DFT results

When LiHoSe2 (space group R-3m) is calculated with r²SCAN shifted to the HSE06 gap (remark: 4f levels left out), the computed absorption onset energy minus bandgap is 1.28 eV, the E_onset (direct absorption, α = 10/μm) is 3.69 eV, the α at 589 nm (direct transitions only) is 0.00 per μm and the photovoltaic efficiency limit of a 0.5 μm film from direct optical transitions is 0.4 %.
When Rb3PmTb2Se6 (space group C2/m) is calculated with r²SCAN+rVV10 shifted to the HSE06 gap, the refractive index in the long-wavelength limit is 2.27, the clamped-ion dielectric permittivity ε(∞) is 5.17, the n at 589 nm is 2.42, the optical birefringence (λ → ∞) is 0.114, the Δn at 589 nm is 0.159 and the Abbe coefficient is 11.